Computed values

Compound  Symmetry  Case  Method  Remark  Most positive stable charge state [e]  q_min (lowest stable charge state) [e]
2H-tungsten disulfide  P63/mmc  Cl interstitial (Cl_i)  DFT-HSE06  a lower state may be missing; this method missed its lab check  1  -1